Simulation summary

[HSE06] rhodium molybdenum oxide (Rh2Mo3O12) (R-3): theoretical minimum direct band gap = 3.12 eV